formula	symmetry	method	result
trigonal Zr₃InTe₆	P-31m, No. 162	r2SCAN+rVV10	net moment 0.00 μB/atom
In2WN4	R-3	HSE06	energy of formation -0.04 eV/atom